Calculated properties

r2SCAN meta-GGA gives Sc2GaTe (space group Cmcm) an energy of formation of -1.02 eV per atom.
r2SCAN meta-GGA gives Ba3CeTh2N6 (space group C2/m) an energy of formation of -1.34 eV per atom.